{"formula": "Si3N2P2", "sg": "Pm", "case": "on the lattice of Ge3N2P2", "xc": "DFT-PBE", "density of states within about 0.4 eV of the Fermi level [states/eV per atom]": 0.120}
{"formula": "Nb₂CN", "sg": "Imma, No. 74", "xc": "DFT-r2SCAN", "density of states within about 0.4 eV of the Fermi level [states/eV per atom]": 0.345}
{"formula": "ordered Hf₀.₂₅Zr₀.₇₅Se₂", "sg": "C2/m, No. 12", "case": "+1.8% shear deformation between [100] and [010]", "xc": "DFT-PBE", "remark": "doubtful", "density of states within about 0.4 eV of the Fermi level [states/eV per atom]": 0.333}
{"formula": "ZnCoO₂", "sg": "Cm, No. 8", "case": "(001) plane strained biaxially by -3%", "xc": "BLYP", "density of states within about 0.4 eV of the Fermi level [states/eV per atom]": 0.377, "spin polarisation near the Fermi level [%]": -94.58, "largest spin moment on one atom [μB]": 2.561, "energy relative to the unstrained cell [meV/atom]": 9.936, "mean in-plane stress, positive in tension [GPa]": -4.440}
{"formula": "Pt₃Sc₂Si₂", "sg": "Pbam, No. 55", "case": "(010) plane strained biaxially by +0.75%", "xc": "PW91", "density of states within about 0.4 eV of the Fermi level [states/eV per atom]": 0.251}
{"formula": "GaHf₄N₃", "sg": "P6₃/mmc, No. 194", "xc": "DFT-PBEsol", "density of states within about 0.4 eV of the Fermi level [states/eV per atom]": 0.228}
{"formula": "VNbN₂", "sg": "P6̄2m, No. 189", "xc": "DFT (LDA)", "density of states within about 0.4 eV of the Fermi level [states/eV per atom]": 0.183}
{"formula": "Mo6PbS8", "sg": "R-3", "case": "-3% biaxial strain in the (0001) plane", "xc": "DFT (LDA)", "remark": "doubtful", "density of states within about 0.4 eV of the Fermi level [states/eV per atom]": 0.435}
{"formula": "ordered PtGe₀.₂₅Si₀.₇₅", "sg": "Cmc2₁, No. 36", "xc": "DFT-PBE", "density of states within about 0.4 eV of the Fermi level [states/eV per atom]": 0.260}
{"formula": "RuPbO₃", "sg": "Imma, No. 74", "xc": "DFT-PBEsol", "density of states within about 0.4 eV of the Fermi level [states/eV per atom]": 0.675, "spin polarisation near the Fermi level [%]": -14.48, "largest spin moment on one atom [μB]": 0.527}
{"formula": "Al₆NiCu₂Ru₃", "sg": "Cmmm, No. 65", "case": "uniaxial [010] strain of -2.4%", "xc": "DFT-PBEsol", "density of states within about 0.4 eV of the Fermi level [states/eV per atom]": 0.313, "energy relative to the unstrained cell [meV/atom]": 6.949, "uniaxial stress, positive in tension [GPa]": -7.118}
{"formula": "Pd₂NI", "sg": "P4₂, No. 77", "xc": "DFT (LDA)", "density of states within about 0.4 eV of the Fermi level [states/eV per atom]": 0.711}
{"formula": "MoReTa₂Se₈", "sg": "P3m1, No. 156", "xc": "PBE+D3(BJ)", "density of states within about 0.4 eV of the Fermi level [states/eV per atom]": 0.524, "spin polarisation near the Fermi level [%]": 7.19, "largest spin moment on one atom [μB]": 0.424}
{"formula": "In₉MgLa₂", "sg": "P3̄m1, No. 164", "case": "(0001) plane strained biaxially by -1.5%", "xc": "r2SCAN+rVV10", "density of states within about 0.4 eV of the Fermi level [states/eV per atom]": 0.436}
{"formula": "Ti₄SSe₄Te₃", "sg": "Pm, No. 6", "xc": "DFT (LDA)", "density of states within about 0.4 eV of the Fermi level [states/eV per atom]": 0.668}
{"formula": "ordered Si₃.₅Ge₀.₅C₃", "sg": "Imm2, No. 44", "xc": "DFT-PBE", "density of states within about 0.4 eV of the Fermi level [states/eV per atom]": 0.072}
{"formula": "PbSiGe₂", "sg": "R3m, No. 160", "xc": "DFT (LDA)", "density of states within about 0.4 eV of the Fermi level [states/eV per atom]": 0.179}
{"formula": "V₄TiSi₃", "sg": "I4/mcm, No. 140", "case": "(001) plane strained biaxially by +3%", "xc": "DFT-PBE", "remark": "doubtful: the average over energy may be far from the value at the Fermi level itself, and can even change the other way", "density of states within about 0.4 eV of the Fermi level [states/eV per atom]": 0.845}
{"formula": "Co3NiSi8", "sg": "Pmmm", "xc": "DFT-PBEsol", "density of states within about 0.4 eV of the Fermi level [states/eV per atom]": 0.276}
{"formula": "Bi₂Se", "sg": "P3̄m1, No. 164", "case": "(0001) plane strained biaxially by -0.5%", "xc": "r2SCAN+D3(BJ)", "density of states within about 0.4 eV of the Fermi level [states/eV per atom]": 0.437, "energy relative to the unstrained cell [meV/atom]": 0.247, "mean in-plane stress, positive in tension [GPa]": -0.364}
{"formula": "Cu₆S₅Se", "sg": "P3m1, No. 156", "xc": "DFT (LDA)", "density of states within about 0.4 eV of the Fermi level [states/eV per atom]": 0.724}
{"formula": "Al₆Zr₃Hf₃C₁₀", "sg": "P3̄m1, No. 164", "xc": "DFT-PBE", "density of states within about 0.4 eV of the Fermi level [states/eV per atom]": 0.090}
{"formula": "ordered Ge₀.₇₅Si₁.₂₅C", "sg": "P3m1, No. 156", "xc": "DFT-PBE", "density of states within about 0.4 eV of the Fermi level [states/eV per atom]": 0.221}
{"formula": "ReWTe₄", "sg": "P2₁/m, No. 11", "xc": "DFT (LDA)", "density of states within about 0.4 eV of the Fermi level [states/eV per atom]": 0.435}